Calculated properties

ReZnF6 (R-3, rhombohedral)
functional: GAM
magnetic moment per atom: 0.38 Bohr magnetons per atom

Fe3CoPdNi (Pm)
functional: r2SCAN
magnetic moment per atom: 1.88 Bohr magnetons per atom

CoCrTi2(110) surface (P4/mmm, tetragonal), thickness t = 6.3 Å
functional: r2SCAN
remark: doubtful
magnetic moment per atom: 0.62 Bohr magnetons per atom

CrCs2F6(110) surface (Fm-3m, cubic), thickness t = 9.4 Å
functional: PBEsol
magnetic moment per atom: 0.22 Bohr magnetons per atom

U2PN2 (I4/mmm)
functional: HSE06
magnetic moment per atom: 0.59 Bohr magnetons per atom

NiPt2Fe3(101) surface (P4/mmm, tetragonal), thickness t = 10.3 Å
functional: HISS
magnetic moment per atom: 1.92 Bohr magnetons per atom

GaPtU (P-62m, hexagonal)
functional: LDA
magnetic moment per atom: 0.64 Bohr magnetons per atom
experimental value: saturation moment per atom = 0.4 μB (Fe2P type, polycrystal, 4.2 K, spontaneous moment)

Ni5Fe4, film with its surfaces parallel to the (100) planes, ≈11-Å-thick layer, film plane {110} in the underlying cubic frame, outermost Fe exchanged for Ru
functional: HISS
magnetic moment per atom: 1.76 Bohr magnetons per atom

Ti3Pd4In2 (P-3m1), (10-10) surface, 7.7 Å film
functional: MS-B86bl
magnetic moment per atom: 0.21 Bohr magnetons per atom

Ni4Co2Zr, film with its surfaces parallel to the (101) planes, about 11 Å thick, orientation given in the ordered crystal's axes, with platinum in place of the outermost nickel
functional: HSE06
magnetic moment per atom: 0.77 Bohr magnetons per atom

Fe3Co2Ni (P3m1), (11-20) surface, 7.3 Å film
functional: HISS
remark: not the ground state
magnetic moment per atom: 2.30 Bohr magnetons per atom

CoMn3(110) surface (Fm-3m, cubic), thickness t = 4.0 Å
functional: PBEsol
remark: doubtful
magnetic moment per atom: 1.04 Bohr magnetons per atom